With DFT (r2SCAN), we obtain for tetragonal Ca2Pt3CuSb4 in P-4m2, No. 115 an interband ε2 (0.5 eV) of 63, an interband ε2 (0.75 eV) of 43, an interband ε2 (1 eV) of 25, an interband ε2 (1.25 eV) of 21, an interband ε2 (1.5 eV) of 16 and an interband ε2 (2 eV) of 7.6. With DFT (r2SCAN), we obtain for hexagonal Zr3GeN2 in P63/mmc, No. 194 an interband ε2 (3 eV) of 8.8 and an interband ε2 (5 eV) of 5.1. With DFT (r2SCAN), we obtain for La21Mn8Sn7C12 in Fm-3m an interband ε2 (3 eV) of 9.5 and an interband ε2 (5 eV) of 7.6. Calculations on orthorhombic NiSnSe4 in Imma, No. 74 with DFT (r2SCAN) yield an interband ε2 (3 eV) of 7.9 and an interband ε2 (5 eV) of 7.5. Calculations on La2Zn3Ge4 in Cmce with DFT (r2SCAN) yield an interband ε2 (3 eV) of 17 and an interband ε2 (5 eV) of 8.2. With DFT (r2SCAN), we obtain for tetragonal RhIr2Pt in P4mm, No. 99 an interband ε2 (3 eV) of 15 and an interband ε2 (5 eV) of 4.8. Calculations on orthorhombic Cu5Zn3 in Cmmm, No. 65 with DFT (r2SCAN) yield an interband ε2 (0.5 eV) of 21, an interband ε2 (0.75 eV) of 6.4, an interband ε2 (1 eV) of 3.3, an interband ε2 (1.25 eV) of 2.0, an interband ε2 (1.5 eV) of 1.4 and an interband ε2 (2 eV) of 1.2. With DFT (r2SCAN), we obtain for tetragonal Mg3Pt12Sn in P4/mmm, No. 123 an interband ε2 (0.5 eV) of 67, an interband ε2 (0.75 eV) of 49, an interband ε2 (1 eV) of 36, an interband ε2 (1.25 eV) of 31, an interband ε2 (1.5 eV) of 32 and an interband ε2 (2 eV) of 34.